Calculated properties

crystal, case, functional, remark, "formation plus migration energy for long-range diffusion, from the lowest-energy site, charge state +2 [eV]"
oxygen vacancy in low-density amorphous InGaZnO₄ (4.75 g/cm³), "168-atom sample no. 5, Fermi level at the conduction band minimum, against ½O2", HSE, a learned potential made the glass; not checked against measurements; corrected for the glass's own relaxation, 4.47